DFT results

[PBEsol] In5GaN6 (space group P31m), (10-10) surface plane, 10.4 Å thick film: γ_surf = 1.48 J m⁻²